{"compound": "GaLiPtTi", "space_group": "#216", "system": "cell parameters taken from LiZrPtGa", "method": "HSE06", "electron effective mass [electron masses]": 2.68}
{"compound": "Ir3Rh5", "space_group": "P4/mmm", "method": "HSE06", "density of states within about 0.2 eV of the Fermi level [states/eV per atom]": 0.708}
{"compound": "MnFe11Pt2Pd2", "space_group": "Amm2", "method": "PBEsol", "density of states within about 0.4 eV of the Fermi level [states/eV per atom]": 1.141, "spin polarisation near the Fermi level [%]": -33.91, "largest spin moment on one atom [μB]": 3.208}
{"compound": "Fe2Mn4Ni3Pt", "space_group": "#99", "method": "MACE-MPA-0 (machine-learned potential)", "shear modulus (Hill average) [GPa]": 57.49, "Young's modulus (Hill average) [GPa]": 151.3, "elastic constant C11 [GPa]": 157.3, "elastic constant C12 [GPa]": 119.7, "elastic constant C13 [GPa]": 130.7, "elastic constant C33 [GPa]": 161.8}
{"compound": "zeta phase FeZn13", "system": "-1.2% (001) biaxial strain", "method": "r2SCAN", "remark": "doubtful", "energy relative to the unstrained cell [meV/atom]": 2.434}
{"compound": "AlB2Ga5N8", "space_group": "#156", "method": "TASK", "theoretical smallest direct gap [eV]": 3.664}
{"compound": "In5AlN6", "space_group": "Pm", "method": "r2SCAN", "theoretical smallest direct gap [eV]": 0.312}
{"compound": "Al4LuNb2", "space_group": "#139", "method": "optB88-vdW", "volume [Å³ per atom]": 18.3}
{"compound": "CoRuTa2", "space_group": "#123", "method": "PBEsol", "density of states within about 0.4 eV of the Fermi level [states/eV per atom]": 0.946, "largest spin moment on one atom [μB]": 1.137}
{"compound": "TiNiCo2", "space_group": "P4/mmm", "method": "AM05", "density of states within about 0.2 eV of the Fermi level [states/eV per atom]": 0.940, "mean Fermi velocity [10⁵ m/s]": 2.341, "spin polarisation near the Fermi level [%]": -54.72, "largest spin moment on one atom [μB]": 0.905}
{"compound": "AgKO2", "space_group": "#47", "system": "-1% (001) biaxial strain", "method": "HSE06", "lattice constant a [Å]": 2.944, "lattice constant b [Å]": 3.631, "lattice constant c [Å]": 5.927, "density [g/cm³]": 4.690, "mean distance to the nearest neighbour [Å]": 2.203, "shortest distance from O to its first shell of neighbours [Å]": 1.989}
{"compound": "silicon disulfide", "space_group": "#205", "experiment": "SiS2 (Ibam): formation enthalpy = -250.6 kJ/mol (298 K)", "method": "r²SCAN+D3(BJ)", "formation energy [eV per atom]": -0.30}
{"compound": "Br2CuFeI2", "space_group": "#1", "system": "-1% (001) biaxial strain", "method": "HSE03", "electron effective mass [electron masses]": 6.77}
{"compound": "Mg3O8P2", "space_group": "#64", "system": "-2% (001) biaxial strain", "method": "r2SCAN", "electron effective mass [electron masses]": 0.45}
{"compound": "Ir3Ru4", "space_group": "#44", "method": "PBEsol", "density of states within about 0.2 eV of the Fermi level [states/eV per atom]": 0.901}
{"compound": "GeVW", "space_group": "#129", "method": "PBEsol", "density of states within about 0.2 eV of the Fermi level [states/eV per atom]": 0.943}